Within PBEsol, LiAgPb2Te2F2 (P-4m2) is found to have a lattice parameter a of 4.249 Å, a unit cell dimension c of 9.559 Å, a mass density of 7.914 g/cc and a mean distance to the closest neighbouring atom of 2.683 Å.

C14H14N4O6 (P-1, triclinic) ([010] axis strained by +2.4%, remaining dimensions unchanged) was studied in r2SCAN+D3(BJ), where its effective mass of electrons equals 4.93 m₀.

Ni4YB (P6/mmm, hexagonal) ((0001) biaxial strain, ε = +0.5%) was studied in r²SCAN, where its strain perpendicular to the (0001) plane equals -0.327 %.

ordered SnW0.5Mo0.5S4 (P3m1, trigonal) was studied in r2SCAN+rVV10, where its E_form equals -0.53 eV per atom.

Within HSE06, BaLuCuFeO5 (P4mm) (+1.5% uniaxial strain along [110], other dimensions held) (remark: not the ground state) is found to have a net magnetization of 0.56 Bohr magnetons per atom.

Within PBEsol, Mn7CoB4 (Amm2, orthorhombic) (remark: doubtful) is found to have an E_form of -0.45 eV per atom.

Within r²SCAN, SiCoGe (Pnma, orthorhombic) (-2% axial strain in the [010] direction) is found to have a lattice parameter a of 7.134 Å, a length of lattice vector b of 3.699 Å, a unit cell dimension c of 6.331 Å, a mass density of 6.347 g/cc, a mean distance to the closest neighbouring atom of 2.300 Å and a minimum first-shell distance around Co of 2.247 Å.

TaCrMg2N4 (P2/m, monoclinic) ([100] axis strained by +1.5%, remaining dimensions unchanged) was studied in PBEsol, where its net magnetization equals 0.00 Bohr magnetons per atom.

CdHg2Zn3Se6 (Pmm2) was studied in Hartree-Fock, where its calculated smallest valence-to-conduction band gap at the same k-point equals 7.420 eV.

Within WC, AlCu2Rh2Ti3 (Pmm2, orthorhombic) is found to have a DOS within ~0.2 eV of EF of 0.908 states/eV per atom.

Hf2CAs (P63/mmc, hexagonal) ((0001) biaxial strain, ε = -2%) was studied in PET-MAD-S 1.6 (machine-learned potential), where its atomic volume equals 15.3 Å³ per atom.

Within r²SCAN, Ti2V2CN3 (Cmmm) is found to have a d_max from Ti to its first coordination shell of 2.109 Å.

CdBa2As2 (Ibam, orthorhombic) was studied in r²SCAN, where its harmonic average of the effective mass of holes over crystal directions equals 0.431 m₀.

SrCoInO6 (P-31c) was studied in HSE06, where its largest single-site spin moment (m_max) equals 0.901 Bohr magnetons.

Within r²SCAN, Mg2ZrTiPt4Bi4 (I-4) is found to have an atomic volume of 22.3 Å³ per atom.

C46H44N6Se2 (P-1, triclinic) was studied in rVV10, where its E_form equals -0.04 eV per atom.

TlAg2RbSe2 (Pmma, orthorhombic) was studied in HSE06, where its mass density equals 6.391 g/cc and its mean distance to the closest neighbouring atom equals 2.920 Å.

BiNi4Ag4 (I4/mmm, tetragonal) was studied in HSE12s, where its calculated bandgap equals 0.00 eV.

Within HISS, ordered In0.625Ga0.375Sb (C2/m, monoclinic) is found to have a DOS within ~0.4 eV of EF of 0.493 states/eV per atom.

Within r²SCAN, Sc4La4Ge4CN (Cmmm, orthorhombic) (+2.4% axial strain in the [100] direction) is found to have a DOS within ~0.4 eV of EF of 0.495 states/eV per atom, an E_strained − E_unstrained of 6.966 meV per atom and a σ_uniaxial (tensile > 0) of 4.117 GPa.

Li3SbSSe3 (R3m, rhombohedral) was studied in PBEsol, where its atomic volume equals 30.4 Å³ per atom.

RhMo2S2Se4 (P3m1, trigonal) was studied in LDA, where its DOS within ~0.2 eV of EF equals 0.313 states/eV per atom.

Within PET-OMat-S (machine-learned potential), In2Al3N2Sb3 (Cm, monoclinic) is found to have an E_form of -0.15 eV per atom.

Within MS2, AuPbSb (F-43m) (on the lattice of AuSnSb) is found to have a DOS within ~0.2 eV of EF of 0.289 states/eV per atom and an average Fermi velocity of 7.359 10⁵ m/s.

Ga2Al4N3As3 (P3m1) was studied in PET-OMat-S (machine-learned potential), where its E_form equals -0.39 eV per atom.

Pb3CdZr5 (P63/mcm, hexagonal) ((0001) biaxial strain, ε = -0.5%) was studied in MACE-MPA-0 (machine-learned potential), where its E_strained − E_unstrained equals 0.898 meV per atom and its mean in-plane normal stress in the tension-positive convention equals -1.255 GPa.

Within DD-PBE0, CaBeO2 (I-42d, tetragonal) (+1.5% biaxial strain in (001), no Poisson relaxation) is found to have a calculated bandgap of 7.32 eV.

Within SevenNet-l3i5 (machine-learned potential), Ti4Co2AuIn4 (P2/m) is found to have a Hill shear modulus of 28.02 GPa, a Young's modulus (Voigt–Reuss–Hill average) of 76.73 GPa, a VRH Poisson's ratio of 0.369, a longitudinal sound velocity vl (polycrystalline) of 4.078 km/s, a polycrystalline transverse sound velocity of 1.856 km/s and a Debye temperature (elastic) of 238.0 K.

NbAlSc2O7 (C2/m, monoclinic) (C2/m atomic arrangement with 100% mixed pairs) was studied in r²SCAN (remark: doubtful), where its effective mass of electrons equals 1.90 m₀.

RuNiF6 (P312, trigonal) was studied in PET-OMat-S (machine-learned potential), where its atomic volume equals 12.2 Å³ per atom.

ordered Hf0.5Zr1.5SnAs (P3m1, trigonal) was studied in PBEsol, where its bulk modulus B0 equals 112 GPa.

Within r2SCAN+rVV10, Mn2MgCl6 (C2/m, monoclinic) (remark: not the ground state; doubtful) is found to have a harmonic average of the effective mass of holes over crystal directions of 2.701 m₀.